Simulation summary

monoclinic potassium actinium neptunium selenide K3Ac2NpSe6 (space group C2/m)
functional: r2SCAN+rVV10
net magnetization: 0.00 Bohr magnetons per atom

orthorhombic intermetallic YFeIr (space group Imma)
functional: r2SCAN
bare conduction-electron plasma energy E_p: 3.91 eV
lowest bare plasma energy over all polarisations: 3.81 eV
first (lowest) plasmon energy: 13.53 eV
opaque-surface solar absorptance α_sol: 42 %
daylight transmittance of a 10 nm film: 21 %
hyperbolic bandwidth: 0.00 eV

Sc3Se3S (space group I4132)
functional: r2SCAN
ε_2^inter(3 eV): 7.2
ε_2^inter(5 eV): 8.0

CaNi2Si2 (space group P4/nmm)
functional: r2SCAN
nearest-neighbour Ni–Si distance: 2.31 Å
nearest-neighbour Ca–Ni distance: 3.02 Å